When Ba₃Ca₃Mn₂N₈ (P2₁2₁2₁) is calculated with r2SCAN meta-GGA, the width of the fully spin-polarized energy window below the VBM is 1.31 eV and the fully spin-polarised energy range at the bottom of the conduction band is 0.45 eV.
When LaAuAl (Imm2) is calculated with r2SCAN meta-GGA, the bulk modulus is 75 GPa.